Cs2Ti6O13 (C2/m) by DFT (r2SCAN) => E(VB) − E(VB−1) 0.01 eV
Sc<sub>2</sub>TeS<sub>2</sub> (Immm) by r²SCAN+rVV10 => E(VB) − E(VB−1) 0.42 eV
GeSeF (C2/m) by r²SCAN+rVV10 => E(VB) − E(VB−1) 1.64 eV
YScO3 (Ibca) by DFT (r2SCAN) => E(VB) − E(VB−1) 0.00 eV
C12H14O2 (P-1) by r²SCAN+rVV10 => E(VB) − E(VB−1) 0.14 eV
FrCaAlF6 (Imma) by DFT (r2SCAN) => E(VB) − E(VB−1) 0.00 eV
C13H15Cl2NO2 (P-1) by r²SCAN+rVV10 => E(VB) − E(VB−1) 0.26 eV
fülöppite Pb<sub>3</sub>Sb<sub>8</sub>S<sub>15</sub> by r²SCAN+rVV10 => E(VB) − E(VB−1) 0.00 eV
RaPb<sub>2</sub>(CO<sub>3</sub>)<sub>2</sub>F<sub>2</sub> (R-3m) by r²SCAN+rVV10 => E(VB) − E(VB−1) 0.05 eV
stannite Ag2CdGeSe4 (I-42m) by r²SCAN+rVV10 => E(VB) − E(VB−1) 0.00 eV
C<sub>5</sub>H<sub>8</sub>S<sub>2</sub> (P2<sub>1</sub>/c) by r²SCAN+rVV10 => E(VB) − E(VB−1) 0.00 eV
NdCuW<sub>2</sub>O<sub>8</sub> (P-1) by DFT (r2SCAN) => E(VB) − E(VB−1) 0.50 eV